PET-MAD-S 1.6 (machine-learned potential) gives ZnIr2V (space group P4/mmm, #123) a formation enthalpy of -0.45 eV per atom.